First-principles data

ZrCuLaN2 (P2_1/m, No. 11); r2SCAN; ΔHf -1.35 eV atom⁻¹